HISS gives In on the As site near the interface of HfO2 on In-terminated InAs(001) (1.1 Å into the InAs from interface 2, the lower cation-terminated (001) face of InAs against HfO2, at a site bonded to 4 In) (remark: one site in one model; one charge is only metastable; the same calculation in HSE06 missed its lab check) an energy of the 0/-1 transition level relative to the valence-band edge of InAs of 0.73 eV and an energy of the -1/-2 transition level relative to the valence-band edge of InAs of 0.87 eV.